## MnFe3P4O16 (Pm)
r2SCAN+U results
heat of formation: -2.23 eV per atom

## CdCu2Zr (Fm-3m)
r2SCAN meta-GGA results
heat of formation: -0.17 eV per atom

## Pt2MgLaSi2 (P-3m1)
r2SCAN meta-GGA results
heat of formation: -1.02 eV per atom

## Pt6Rh2W (P42/mnm)
r2SCAN meta-GGA results
heat of formation: -0.24 eV per atom